Computed values

[GGA-PBEsol] Ca2Co2CuO5 (space group Amm2, orthorhombic), +2% equibiaxial strain in (001), other strain components zero: net spin moment = 0.39 μ_B/atom